Crystal & Space group & Case & Theory & Result \\
\hline
Ca$_2$F$_2$Te & P$\bar{3}$m1 & -1.5% biaxial (11$\bar{2}$0) strain at constant perpendicular cell length & r²SCAN+SOC & energy relative to the unstrained cell 4.167 meV/atom; mean in-plane stress, positive in tension -2.210 GPa \\
Al$_7$NiRh$_2$Ru$_4$ & C2/m & - & PET-OMat-S (machine-learned potential) & formation energy -0.8 eV/atom \\